{"formula": "Ge5STe4(010) surface", "sg": "No. 8", "case": "film 8.2 angstroms in thickness", "xc": "DFT-PBE", "ionization energy [eV]": 4.63}
{"formula": "cobalt nickel silicide (CoNi2Si6)", "sg": "No. 164", "case": "(10-10) slab, film 9.8 angstroms in thickness", "xc": "DFT-PBE", "density of states within about 0.2 eV of the Fermi level [states/eV per atom]": 0.327}
{"formula": "carbon", "case": "F at a substitutional site in a sheet, 1/32 substitution", "xc": "DFT-HSE06", "computed widest gap near the Fermi level [eV]": 0.445, "computed gap between filled and empty levels [eV]": 0.000}
{"formula": "W3S5Se", "sg": "Cm", "case": "sheet, 1 layer", "xc": "PBE+D3(BJ)", "cleavage energy [J/m2]": 0.55}
{"formula": "Lu-Ni-Bi compound LuNiBi", "sg": "No. 119", "case": "Si-for-Bi substitution, 1-in-8 doping, with -1% equibiaxial strain parallel to (001)", "xc": "DFT-PBEsol", "substitution energy [eV]": 0.06}
{"formula": "BrCl3In4", "sg": "No. 8", "xc": "DFT-r2SCAN", "volume [Å³/atom]": 30.5}
{"formula": "Co-Pt-Pd compound Co2PtPd", "sg": "No. 65", "case": "neutral Pd vacancy, 32-atom simulation cell", "xc": "DFT-PBE", "density of states within about 0.4 eV of the Fermi level [states/eV per atom]": 1.304, "spin polarisation near the Fermi level [%]": -69.11, "net spin moment of the cell [μB]": 35.91, "largest spin moment on one atom [μB]": 1.942}
{"formula": "copper indium diselenide(11-20) surface", "sg": "No. 156", "case": "film 8.1 angstroms in thickness", "xc": "DFT-PBEsol", "mean distance to the nearest neighbour [Å]": 2.436, "distance between the film's outermost nuclei [Å]": 6.821, "shortest distance between two atoms [Å]": 2.342}
{"formula": "AsGa3InP3", "sg": "No. 1", "xc": "revTPSS", "mean electron effective mass [m_e]": 0.08}
{"formula": "A-type Y2O3", "sg": "P-3m1", "case": "(11-20) surface, 5.5 Å film", "xc": "DFT-PBE", "electron affinity [eV]": 1.71, "lab value": "Y2O3 (Ia-3): electron affinity 1.84 eV"}
{"formula": "Ag-Cu-Ni-Sn compound AgCuNiSn", "sg": "No. 216", "case": "(110) slab, film 8.9 angstroms in thickness", "xc": "DFT-PBE", "work function [eV]": 4.35}
{"formula": "ZnNi3O4", "sg": "R-3m", "case": "neutral Zn vacancy, 32-atom cell", "xc": "DFT-PBEsol", "remark": "doubtful: the moment doesn't fit the electron count, so bands are partly filled on this k-mesh", "net spin moment of the cell [μB]": 1.453, "largest spin moment on one atom [μB]": 1.316}
{"formula": "rhombohedral antimony(0001) surface", "sg": "No. 166", "case": "film 18.4 angstroms in thickness", "xc": "WC", "density of states within about 0.2 eV of the Fermi level [states/eV per atom]": 0.108}
{"formula": "Heusler Co2MnSi", "sg": "Fm-3m", "case": "(110) surface, 7.9 Å film", "xc": "SevenNet-l3i5 (machine-learned potential)", "surface energy [J/m2]": 1.81}
{"formula": "indium gallium aluminum phosphide (InGaAlP3)", "sg": "No. 156", "case": "(11-20) slab, film 4.0 angstroms in thickness", "xc": "HSE06@PBE", "ionization energy [eV]": 6.14}
{"formula": "AsBiIn2", "sg": "No. 99", "case": "nanosheet, 2L", "xc": "DFT (LDA)", "density of states within about 0.2 eV of the Fermi level [states/eV per atom]": 0.209}
{"formula": "cubic Ag2O", "sg": "Pn-3m", "case": "(111) surface, 10.9 Å film", "xc": "DFT-r2SCAN", "computed smallest direct gap [eV]": 0.625, "lab value": "bulk Ag2O (Pn-3m): band gap 1.2 eV (300 K)"}
{"formula": "Gd3InN", "sg": "Pm-3m", "xc": "DFT-PBE", "density [g/cm³]": 8.553, "mean distance to the nearest neighbour [Å]": 2.645, "lattice constant a [Å]": 4.885, "mean distance from Gd to its 2 nearest neighbours [Å]": 2.443, "lab value": "a = 4.863 Å (cubic)"}
{"formula": "Ta-Re compound TaRe", "sg": "No. 65", "case": "(100) slab, film 7.9 angstroms in thickness", "xc": "r2SCAN+SOC", "density of states within about 0.2 eV of the Fermi level [states/eV per atom]": 0.910}
{"formula": "cadmium mercury telluride (CdHgTe2)", "sg": "No. 160", "case": "neutral Te-on-Cd antisite, 28-atom simulation cell", "xc": "DFT-PBE", "remark": "doubtful", "net spin moment of the cell [μB]": 0.248, "largest spin moment on one atom [μB]": 0.062}
{"formula": "Li-Al compound Li5Al4", "sg": "No. 164", "case": "(10-10) slab, film 3.8 angstroms in thickness", "xc": "DFT-PBE", "remark": "doubtful: it includes the strain energy of another functional's geometry", "surface energy [J/m2]": 0.89}
{"formula": "GeNi2Si(100) surface", "sg": "No. 31", "case": "film 6.8 angstroms in thickness", "xc": "DFT-PBE", "mean distance to the nearest neighbour [Å]": 2.296, "distance between the film's outermost nuclei [Å]": 5.194, "shortest distance between two atoms [Å]": 2.243}
{"formula": "Ti2SiGe", "sg": "Pmn21", "case": "(100) surface, 7.3 Å film", "xc": "DFT-r2SCAN", "density of states within about 0.2 eV of the Fermi level [states/eV per atom]": 0.602}
{"formula": "zinc selenide", "case": "(110)-oriented slab, slab thickness of about 12 Å", "xc": "DFT-PBE", "electron affinity [eV]": 4.04}
{"formula": "AsFe3NiSb7", "sg": "No. 6", "xc": "AM05", "density of states within about 0.4 eV of the Fermi level [states/eV per atom]": 0.513, "spin polarisation near the Fermi level [%]": -21.67, "largest spin moment on one atom [μB]": 0.865}
{"formula": "hafnium tin sulfide (HfSnS4)", "sg": "No. 12", "case": "nanosheet, 1L", "xc": "PBE+D3(BJ)", "cleavage energy [J/m2]": 0.34}
{"formula": "tungsten dioxide", "sg": "No. 194", "case": "nanosheet, 3L", "xc": "DFT (LDA)", "ionization energy [eV]": 6.46}
{"formula": "PtSe", "sg": "P42/m", "xc": "DFT (LDA)", "remark": "doubtful: it includes the strain energy of another functional's geometry", "formation energy [eV/atom]": -0.27}
{"formula": "B1 hafnium nitride", "case": "neutral B interstitial, 32-atom simulation cell", "xc": "rev-vdW-DF2", "density of states within about 0.4 eV of the Fermi level [states/eV per atom]": 0.257}
{"formula": "GeSi4Sn(100) surface", "sg": "No. 44", "case": "6.0 Å layer with hydrogen surface passivation", "xc": "HSE06@PBE", "ionization energy [eV]": 4.93}
{"formula": "strontium tin phosphide (SrSnP)", "sg": "No. 129", "case": "(100) slab, film 6.5 angstroms in thickness", "xc": "DFT-PBEsol", "mean distance to the nearest neighbour [Å]": 2.620, "distance between the film's outermost nuclei [Å]": 4.293, "shortest distance between two atoms [Å]": 2.418}
{"formula": "GeSi14Sn", "sg": "No. 8", "case": "neutral Si vacancy (site 10 of 10), 32-atom supercell, referenced to the pure elements", "xc": "DFT (LDA)", "formation energy [eV]": 2.07}